Simulation summary

Formula	Symmetry	System	Functional	Remark	Result
HZO (HfZrO4)	Pc, monoclinic	hafnium-site magnesium (MgHf), total magnetic moment 1 μB for q = +1 and 0 μB for q = 0, metastable configuration at q = 0	DD-r²SCAN	the same atoms are lower as another defect	trap level E_t − E_v (+1/0) 1.21 eV; trap depth E_c − E_t (+1/0) 5.12 eV
amorphous mixed oxide of indium, gallium and zinc in the atomic proportions 1:3:2	-	Ga atom (with a share of the trapped electrons; neighbours O at 1.85, 1.89 and 1.99 Å; nearest metal Ga at 2.53 Å; 1.61 Å from the defect) at an O vacancy (charge 0; the missing O was bonded to 3 Ga; nearest metals Ga at 1.4 Å, Ga at 1.6 Å, Ga at 3.3 Å, Zn at 3.3 Å and Zn at 3.3 Å)	LAK ΔSCF on r²SCAN geometries	not checked against measurements; a learned potential made the glass	Ga 2p BE shift vs. mean Ga BE of the defect-free film -0.40 eV
gas-phase bond fission of CHF2CH2 yielding CHF2CH + H	-	parent molecule: 2,2-difluoroethyl radical	ωB97M-V//ωB97X-D3(BJ)	not checked against measurements	bond cleavage energy at 0 K 4.73 eV
clean Rh(111)	-	reaction F* + H* → HF (ligand's removal by adsorbed hydrogen; following HF → F* + H*), 0.99 nm² supercell	rev-vdW-DF2//r²SCAN+rVV10	not checked against measurements; its electronic state is in doubt; r2SCAN+rVV10's magnetism here may be an artefact	reaction energy with products at infinite separation 0.37 eV; ΔE_r to the adsorbed product state, prior to desorption 0.21 eV; E_des (product) 0.17 eV
low-density a-InGaZnO4 (ρ = 4.75 g/cm³)	-	H atom (of a hydroxyl; nearest O at 0.972 and 2.45 Å; its O has Zn at 1.94 Å (which has 4 O), Zn at 2.13 Å (3 O), In at 2.17 Å (6 O)) at interstitial H (charge -1; as a hydroxyl; nearest metals Zn at 2.4 Å, In at 2.5 Å, Zn at 2.5 Å, Zn at 2.9 Å and Ga at 3.1 Å)	HSE06 on r²SCAN geometries	such values missed their lab check, which had only other elements; a learned potential made the glass; metals trap two of the electrons, and in HSE06 such forms are almost never as stable as charge +1	²H C_Q 0.281 MHz; electric field gradient asymmetry parameter 0.04
the gas-phase protolysis Co(tmeda)Cl2 + N2H4 → Co(NH2NH)(tmeda)Cl + HCl	-	tmeda: tetramethylethylenediamine	ωB97X-D3(BJ)	-	Δ_rS(298 K, 1 bar) -16.0 J/(mol K); zero-point energy correction to the reaction enthalpy -14.8 kJ/mol
GaN (P63mc) with Ge on 6.25% of the N sites (2.7×10²¹ cm⁻³)	-	periodic array of neutral dopants, at the undoped r2SCAN lattice, no spin-orbit coupling	TASK on r²SCAN geometries	not checked against measurements	CBM energy of the doped crystal relative to the pristine CBM, after alignment at the host cores 0.031 eV; unfolded weight at the conduction band edge E_c 81 %; Ge character of the CBM 0.9 %; conduction band edge spin splitting (minority minus majority) 0.017 eV
Pca2₁ HfO2 with 6.25% Sr on cation sites, compensated by vacancies on 3.12% of O sites	-	ε_biax = 0%, (001) film, one Hf30Sr2O62 SQS, monodomain, axes: 1 long, 3 along P (P = 0 in fluorite)	DFT-LDA	not checked against measurements	e33 piezoelectric coefficient -1.47 C/m2; e31 piezoelectric coefficient -1.03 C/m2; e32 piezoelectric coefficient -1.55 C/m2; e15 piezoelectric coefficient -0.17 C/m2; e24 piezoelectric coefficient 0.54 C/m2
Pt/1H-WSe2 monolayer with one upper-face Se monovacancy (one Pt atom, no substrate)	-	in its adsorbed configuration, reached from the upper face	r²SCAN+rVV10	this method missed its lab check	z coordinate relative to the sheet's mid-plane 1.74 Å
Si-substituted HfO2 (monoclinic, P21/c) with a Si cation fraction of 6.25%	-	polar-phase (111) in-plane lattice, ε_∥ = +3%, this phase in its lowest-energy epitaxial orientation, single quasirandom Hf30Si2O64 supercell	DFT-LDA	not checked against measurements	average clamped static dielectric constant 18.5; static permittivity normal to the film at fixed strain, with its long axis at about 55° to the film's normal, its twofold axis at about 55° to the film's normal and the normal within its obtuse angle 18.7; average high-frequency dielectric constant ε_∞ 5.02; smallest eigenvalue of the static ε_r tensor at zero strain change 15.1; middle eigenvalue of the static dielectric tensor at fixed strain 19.7; largest principal static dielectric constant at fixed strain 20.8
diamond-cubic germanium	-	titanium interstitial defect (Ti_i), ground-state structure at each charge state q	HSE06 hybrid DFT	-	trap level E_t − E_v (+2/+1) 0.17 eV; pressure coefficient of ε(+2/+1) − E_V -22 meV/GPa; rate of change with pressure of E_C − E_T for the (+2/+1) level 72 meV/GPa
*SiF3 → *SiF2 + *F over Mo(110)	-	-	rev-vdW-DF2	not checked against measurements	ΔE_rxn (species adsorbed separately) 0.26 eV
Zr2Al2O7 (amorphous)	-	reaction Zr-O + H2O → Zr-OH + H-O of one molecule with one Zr-O bond, representative scissile bond of 2.06 Å, attacked Zr center 8-fold coordinated by O, departing O 3-fold by Zr, angled 111° and 121° from that bond	PBE0-D3(BJ) on r²SCAN+rVV10 geometries	barely checked against measurements; a learned potential made the glass; other bonds change too; probably about 0.2 eV too low, to judge by coupled cluster on molecules; the search is unsure in glasses with a metal; the highest of 2 saddles; the attacked bond doesn't fully break; a higher saddle may lie on the way	saddle-point energy (isolated molecule + pristine glass taken as zero) 1.97 eV
gas-phase dissociation TaMeCl → TaCl + CH3	-	-	ωB97M-V//ωB97X-D3(BJ)	not checked against measurements; includes a large, rough spin-orbit shift; a ground state's spin is unsure	bond cleavage energy at 0 K 2.88 eV
[Sb(C4H3O6)(OH)]- in aqueous media	-	distorted trigonal pyramidal, singlet, ligand bound by 1 alcohol O and 1 carboxyl O, protonated at alcohol O; ligand, in any protonation state: L-tartrate	ωB97M-V/SMD//B3LYP-D4 with no outer waters	-	Wiberg bond order from Sb to the ligand's alcohol O 0.67; WBI of the Sb–O bond to the ligand's carboxyl group 0.53; Sb–OH Wiberg bond index 0.79
ZnEt2 adsorbed on θ-TaN(0001), with a full layer of NH in the places of the next N	-	molecular adsorption, coverage 1.12 nm⁻²	r²SCAN+rVV10	an idealized termination	sum of the net atomic Bader charges over the adsorbate -0.01 e; change in work function on adsorption (ΔΦ) 0.09 eV